{"compound": "Pt", "space_group": "#225", "system": "one boron atom captured by a single vacancy, B in 5-fold Pt coordination", "method": "r²SCAN", "remark": "run without spin, though r2SCAN would give the crystal moments; rough, from a coarse k-mesh", "relaxation volume [Å³]": 1.9}
{"compound": "hydrogen-passivated silicon (110) surface", "system": "neutral Sn atom on Si's site, simulation cell of area 1.25 nm²", "method": "rev-vdW-DF2//r2SCAN+rVV10", "remark": "r2SCAN+rVV10 missed its lab check", "segregation energy from the sixth atomic layer to the top atomic layer (negative if favourable) [eV]": 0.02, "segregation energy from the sixth atomic layer to the second atomic layer (negative if favourable) [eV]": -0.11, "segregation energy from the sixth atomic layer to the third atomic layer (negative if favourable) [eV]": -0.02, "segregation energy from the sixth atomic layer to the fourth atomic layer (negative if favourable) [eV]": -0.01}
{"compound": "SiH2CH2CHCH2(a) → SiHCH2CHCH2(a) + H(a) on NiSi(111)-Ni/Si", "method": "harmonic transition-state theory on r2SCAN+rVV10//rev-vdW-DF2", "remark": "the same calculation in rev-vdW-DF2 missed its lab check on barriers; the surface itself rearranges; the barrier may be too low, as DFT didn't follow the whole path", "log10 k_b (s⁻¹ per site, unit coverages) at 300 °C": 3.8}
{"compound": "aqueous cleavage of the Ti-N bond of Ti(NH2)3-NHTi(NH2)3 (a cluster model of a nitrogen-rich nitride of Ti) by H2O2 (keeping its O-O bond)", "system": "3 extra explicit H2O, [etchant] = 1 M, incoming ligand coordinates to the metal first", "method": "PBE0-D3(BJ)/SMD//B3LYP-D4", "remark": "this method missed its lab check; another path, with a much lower barrier, may be taken instead; the metal has fewer neighbors than in many solids, so may react far more easily than its film; the metal may hold too few waters; ωB97M-V's barriers on metals are below measured ones; forms with a further bridge, which can be much lower, were left out", "Δ‡G at 25 °C (greatest increase from the reactants or any preceding local minimum) [kJ/mol]": 42.1, "lg(k/s⁻¹) per bond from Eyring theory at 25 °C and c(etchant) = 1 mol/L": 5.4}
{"compound": "atomic Al adsorbed on Rh(111)", "method": "rev-vdW-DF2", "q_ads (Bader) [e]": 1.19, "ΔΦ_ads at an area of 1.01 nm² per adsorbate [eV]": -0.42, "top harmonic vibrational frequency of the adsorbed species [1/cm]": 300}
{"compound": "amorphous oxide of In and Ga in the atomic ratio 2:1", "system": "In atom (bonded to 6 O at 2.08 to 2.27 Å), pristine, quenched model 2", "method": "r2SCAN with semicore states", "remark": "such values missed their lab check, which had only other elements; a learned potential made the glass", "nuclear quadrupole interaction constant C_Q(¹¹⁵In) [MHz]": -194}
{"compound": "InGaZnO4", "space_group": "#10", "system": "hydrogen-oxygen pair (H_i–O_i), Ga and Zn ordered in rows, charge -1, atom: Ga with 6 O at 1.92 to 2.11 Å, 1.9 Å from the defect", "method": "HSE06 ΔSCF on r2SCAN geometries", "remark": "such values missed their lab check, which had only other elements", "Ga 2p core-level binding energy shift from the defect-free crystal [eV]": -0.69}
{"compound": "the aqueous equilibrium [CrO2(O2)(OH)]⁻ ⇌ [CrO3(O2)]²⁻ + H⁺", "system": "ligand, in any protonation state: peroxide", "method": "PBE0-D3(BJ)/SMD//B3LYP-D4 with no outer waters and a literature proton hydration energy", "remark": "the same calculation in ωB97M-V/SMD missed its lab check; the method's mean absolute error on like measurements is 4.1 log units", "pK_a at 25 °C": 16.6}
{"compound": "amorphous oxide of In and Ga in the atomic ratio 1:2", "system": "O atom (bonded to 3 Ga; 3.08 Å from the defect) at an O vacancy (charge +2; the missing O was bonded to 1 In and 2 Ga; nearest metals Ga at 1.8 Å, Ga at 2.2 Å, In at 2.7 Å, Ga at 3.5 Å and Ga at 3.5 Å)", "method": "r²SCAN", "remark": "such values missed their lab check; a learned potential made the glass; includes a lasting rearrangement of the glass", "¹⁷O C_Q [MHz]": 4.77, "η_Q": 0.60}
{"compound": "amorphous SiO2 with 4.1 OH per 100 Å² of surface", "system": "reaction O-H* + Hf(NEtMe)4 → O-Hf(NEtMe)3* + HNEtMe (Hf(NEtMe)4 = tetrakis(ethylmethylamido)hafnium) at a full inhibitor layer of (dimethylamino)trimethylsilane (bound by SiMe3(NMe2) + H* → SiC3H9* + C2H7N; 2.8 per nm²), supercell area of 1.45 nm²", "method": "optB88-vdW//r2SCAN+rVV10", "remark": "not checked against measurements; one patch of a glass that a learned potential made; the separated products may be too high; the slab has a lower form", "reaction energy from the separated reactants to the separated products [eV]": 0.08}
{"compound": "a-In–Ga–Zn–O with cation ratio In:Ga:Zn = 3:1:1", "system": "O atom (of a hydroxyl; neighbours In at 2.20 Å (which has 5 O), In at 2.21 Å (6 O), In at 2.38 Å (6 O); H at 1.009 Å; 1.01 Å from the defect) at interstitial H (charge +1; as a hydroxyl; nearest metals In at 2.6 Å, In at 2.6 Å, In at 2.8 Å, In at 2.9 Å and In at 3.1 Å)", "method": "r²SCAN", "remark": "such values missed their lab check; a learned potential made the glass", "¹⁷O C_Q [MHz]": -3.62, "η_Q": 0.50}
{"compound": "aqueous-phase reaction of H3PO4 with SiH2(NH2)–NHSiH3 (hydrogen-rich nitride or polysilazane cluster model) that breaks the Si–N bond", "system": "3 added explicit waters, c(etchant) = 1 mol/L, along the associative path", "method": "ωB97M-V/SMD//B3LYP-D4", "remark": "this method missed its lab check; probably overstates the barrier, as another protonated group would leave first; ωB97M-V's Si-N barriers are far below those from measured etch rates", "Δ‡G at 25 °C (greatest increase from the reactants or any preceding local minimum) [kJ/mol]": 36.9, "lg(k/s⁻¹) per bond from Eyring theory at 25 °C and c(etchant) = 1 mol/L": 6.3}
{"compound": "the gas-phase dissociative electron attachment e⁻ + SnHMe2 → SnHMe⁻ + CH3", "method": "ωB97M-V//ωB97X-D3(BJ)", "remark": "not checked against measurements", "thermochemical threshold at 0 K [eV]": 0.81}
{"compound": "gas-phase ZrF3(NH2) fragmentation yielding ZrF3 and NH2", "method": "r2SCAN-D4//ωB97X-D3(BJ)", "remark": "not checked against measurements", "bond dissociation energy at 0 K [eV]": 4.19}
{"compound": "1e⁻/1H⁺ reduction of [Ru(OH)3(H2O)3]⁺(aq) to [Ru(OH)2(H2O)4]⁺(aq)", "method": "ωB97M-V/SMD//B3LYP-D4 with no outer waters", "remark": "this method missed its lab check; the method's mean absolute error on like measurements is 0.49 V", "standard electrode potential relative to the standard hydrogen electrode (SHE) [V]": 1.13}
{"compound": "an SnS-type monolayer of SnSe", "system": "at +1% biaxial strain, relaxed from a polar start", "method": "DFT-LDA", "remark": "not checked against measurements", "lattice constant along the armchair direction [angstrom]": 4.239, "zigzag lattice constant [angstrom]": 4.240, "thickness t between the top and bottom planes of atoms [angstrom]": 2.69, "polar cation displacement along the armchair direction [angstrom]": 0.115, "in-plane 2D polarization [pC/m]": 114, "effective charge from the dipole moment per metal atom divided by its polar displacement [e]": 5.5}
{"compound": "the aqueous cleavage of the Ge-O bond of Ge(OH)F2-OGe(OH)3 (a cluster model of GeO2) by H3PO4", "system": "3 further explicit waters, etchant at 1 mol/L, associative path", "method": "r2SCAN-D4/SMD//B3LYP-D4", "remark": "this method missed its lab check", "G(reactant complex) − G(separated reactants) at 25 °C [kJ/mol]": -5.1, "activation free energy from the separated reactants to the first transition state (Ge–O bond formation) at 25 °C [kJ/mol]": 3.5, "Gibbs free energy of the first intermediate (adduct) relative to the separated reactants at 25 °C [kJ/mol]": -23.4, "Gibbs free energy of TS2 (Ge–O bond formation) relative to the separated reactants at 25 °C [kJ/mol]": -7.0, "Gibbs free energy of the second intermediate (adduct) relative to the separated reactants at 25 °C [kJ/mol]": -23.3, "free energy of the H-transfer transition state TS3 relative to the isolated reactants at 25 °C [kJ/mol]": -14.5}
{"compound": "SiH3Cl(a) → SiH3(a) + Cl(a) on Ti5Si3(0001)-Si/Ti", "method": "optB88-vdW//rev-vdW-DF2", "remark": "not checked against measurements; the program warned about an electronic state", "Δ_rE for separately adsorbed species [eV]": -1.51}
{"compound": "Cu", "space_group": "Fm-3m", "system": "free-standing 1.77 nm thick (110) film, 14 atomic layers, 300 K, current along [1-10]", "method": "RPBE on rescaled r2SCAN geometries", "remark": "not checked against measurements", "width-normalized ballistic conductance at ΔE_F = -0.2 eV [G₀/nm]": 26.4, "width-normalized ballistic conductance at ΔE_F = -0.1 eV [G₀/nm]": 26.7, "width-normalized ballistic conductance at ΔE_F = +0.1 eV [G₀/nm]": 26.8, "width-normalized ballistic conductance at ΔE_F = +0.2 eV [G₀/nm]": 26.9}
{"compound": "Co native oxide surface model: wurtzite CoO(0001), 5.7 OH/nm², all bridging", "system": "reaction O-H* + Ru(dmbd)(CO)3 → O-Ru(CO)3(dmbd·H)* (Ru(dmbd)(CO)3 = tricarbonyl(2,3-dimethylbutadiene)ruthenium), supercell area of 1.40 nm²", "method": "HSE06-D3(BJ)//r2SCAN+rVV10", "remark": "r2SCAN+rVV10 missed its lab check on barriers; a lower path may exist", "activation energy from the adsorbed state [eV]": 1.78, "apparent activation energy relative to the separated reactants [eV]": 1.00}
{"compound": "4H-SiC", "system": "strontium incorporated on the carbon sublattice, substitutional site 2a, coordination number 4 with Si ligands, mean bond length at the site 1.89 Å", "method": "HSE", "remark": "a lower state may be missing", "emission linewidth at 300 K for electron capture by the +3 charge state [eV]": 0.34}
{"compound": "ZrO2(-111) (monoclinic, clean surface)", "system": "Si atom (in C3H9Si; bonded to 3 C, and to O of the surface) of reacted SiHMe3 (split into C3H9Si (on O) and H (on Zr)), at a coverage of 0.75/nm²", "method": "PBEsol ΔSCF on r2SCAN+rVV10 geometries", "remark": "its lab check passed, but had no case like this; other products may be lower", "BE(Si 2p3/2) relative to E_vac of the surface prior to adsorption (single-line experimental calibration) [eV]": 105.94}
{"compound": "NH3(a) → NH2(a) + H(a) on Al3Sc(111)-Al/Sc", "method": "RPBE//rev-vdW-DF2", "remark": "not checked against measurements", "Δ_rE for separately adsorbed species [eV]": -0.22}
{"compound": "amorphous oxide of In and Ga in the atomic ratio 1:1", "system": "H atom (neighbours Ga at 1.92 Å (which has 4 O); nearest O at 2.11 and 2.18 Å) with the most spin in its sphere at interstitial H (charge 0; as H on metal; nearest metals Ga at 1.9 Å, Ga at 2.5 Å, In at 2.7 Å, Ga at 2.7 Å and In at 2.7 Å)", "method": "LAK on r2SCAN geometries", "remark": "a learned potential made the glass; this form is never the stable one in HSE06", "¹H isotropic hyperfine parameter a [MHz]": 1149, "principal hyperfine parameter A_ii of ¹H (smallest in magnitude) [MHz]": 1144, "¹H hyperfine interaction along the principal axis of second-strongest coupling [MHz]": 1149, "principal value of A(¹H) with the largest magnitude [MHz]": 1155}
{"compound": "aqueous Si–O hydrolysis (cluster: Si(OSiH3)3-OH, model for: SiO2, reagent: H2O, assisting species: H3PO4)", "system": "3 added explicit waters, c(etchant) = 1 mol/L, along the associative path", "method": "LC-ωPBE-D3(BJ)/SMD//B3LYP-D4", "remark": "this method missed its lab check", "G(reactant complex) − G(separated reactants) at 25 °C [kJ/mol]": 13.0, "Gibbs activation energy ΔG‡ of TS1 measured from the separate reactants (2 H transfers with formation of the Si-O bond, 25 °C) [kJ/mol]": 72.7, "ΔG(separated reactants → intermediate adduct) at 25 °C [kJ/mol]": 67.1, "ΔG‡(TS2) with respect to the separated reactants for Si–O bond scission at 25 °C [kJ/mol]": 73.6, "G_rel of the product complex (25 °C, reference: infinitely separated reactants) [kJ/mol]": 20.1}
{"compound": "amorphous SiOCN with 11% H (modelled as Si40O40N18C10H14)", "system": "reaction Si-O + NH3 → Si-NH2 + H-O of one molecule with one Si-O bond, at one 1.62 Å bond picked as typical, with the attacked Si bonded to 3 O and 1 N, and the leaving O to 2 Si at an angle of 120° to the bond, before the molecule comes", "method": "r2SCAN+rVV10", "remark": "the glass is a bond-switching model", "net charge on the attacked Si by Bader partitioning [e]": 3.21, "partial charge (Bader) on the leaving O [e]": -1.64}
{"compound": "CuAu-I ordered In0.5Ga0.5As", "space_group": "#115", "system": "hydrogen interstitial, alternating In and Ga (001) planes (real alloy largely random), charge state +1", "method": "r²SCAN", "remark": "such values missed their lab check, which had only other elements; one k-point can split like atoms by about 0.3 eV", "initial-state shift in Ga 2p core-electron binding energy (ΔCEBE) from its perfect-crystal value, for a single atom 2.0 Å from the defect center [eV]": 0.66, "initial-state shift in Ga 2p core-electron binding energy (ΔCEBE) from its perfect-crystal value, for a single atom 3.1 Å from the defect center [eV]": 0.16, "initial-state shift in In 3d core-electron binding energy (ΔCEBE) from its perfect-crystal value, for a single atom 3.3 Å from the defect center [eV]": 0.24, "initial-state shift in In 3d core-electron binding energy (ΔCEBE) from its perfect-crystal value, for a single atom 3.4 Å from the defect center [eV]": 0.24, "initial-state In 3d core-level binding-energy shift relative to the perfect crystal, averaged over 2 atoms 4.2 Å from the defect center [eV]": 0.27, "initial-state shift in Ga 2p core-electron binding energy (ΔCEBE) from its perfect-crystal value, for a single atom 4.4 Å from the defect center [eV]": 0.26}
{"compound": "MoSi2", "space_group": "#139", "system": "(112)-oriented surface, outer planes as cut: Mo/Si/Si/Mo at depths of 0.0/0.6/1.3/2.0 Å, axes: 3.2 × 3.2 × 7.9 Å", "method": "optB88-vdW//rev-vdW-DF2", "remark": "not checked against measurements", "E_surf (at mid-range chemical potentials) [J/m²]": 2.99}
{"compound": "acid ionization C2H6NO2⁺(aq) ⇌ H⁺(aq) + C2H5NO2(aq)", "system": "ligand, in any protonation state: glycinate", "method": "ωB97M-V/SMD//B3LYP-D4 with 12 explicit outer waters", "remark": "the method's mean absolute error on like measurements is 1.1 log units; a structure keeps a stray imaginary mode", "pK_a at 25 °C": 1.7, "standard Gibbs free energy of reaction at 25 °C [kJ/mol]": 9.5}
{"compound": "gas-phase reaction AlH2(dmap) → AlH2(CH3NCH2CH(CH3)O) + CH3", "system": "dmap: 1-dimethylamino-2-propoxide", "method": "ωB97M-V//PBE0-D3(BJ)", "remark": "not checked against measurements", "molar reaction enthalpy at 298 K [kJ/mol]": 328.9}
{"compound": "all-amorphous HfO2-on-Al2O3 stack", "system": "O atom (bonded to 3 Hf at 2.05 to 2.19 Å; 5.0 Å from the defect's centre; 4.3 Å into the amorphous HfO2 from the interface) at an O vacancy (charge +2; 1.7 Å into the amorphous HfO2 from the interface) in a stack", "method": "HSE06 ΔSCF", "remark": "atoms' shifts narrowly missed their lab check; one small model of the interface; includes a wider rearrangement of the stack", "O 1s core-electron binding energy shift (ΔCEBE), zeroed at the interior average of the amorphous HfO2 film without the defect [eV]": 0.79}
{"compound": "uncovered (110) face of molybdenum", "system": "C atom (in CH3; bonded to 3 H, and to 3 Mo of the surface; one of 2 alike) of the adsorbed product of the step AlMe2* → AlMe* + Me* (earlier: AlMe3 monomer dissociates at its bond to Me), at a coverage of 0.89/nm²", "method": "r2SCAN on r2SCAN+rVV10 geometries", "remark": "the product may have lower forms", "ground-state Bader charge of C [e]": -0.58, "Bader charge on C in the core-hole state, including the charge of the hole [e]": -1.30, "increase in the adsorbate's Bader electron population with the core hole (an overestimate of the charge transfer)": 0.63}